| formula | symmetry | theory | result | lab value |
|---|---|---|---|---|
| Sc5Ga2O2 | Imma | r2SCAN | density 4.14 g/cm³; energy above competing phases 71 meV/atom; cohesive energy 5.23 eV/atom; states at Fermi level 0.50 per eV per atom | - |
| Ir3Se8 | R-3 | r2SCAN | formation energy -0.35 eV per atom | - |
| CaZnSe2 | P-4m2 | r2SCAN+rVV10 | density 3.89 g/cm³; energy above competing phases 263 meV/atom; cohesive energy 3.65 eV/atom | - |
| rock-salt TiC | Fm-3m | PBEsol | bulk modulus 268 GPa | bulk modulus 240 GPa |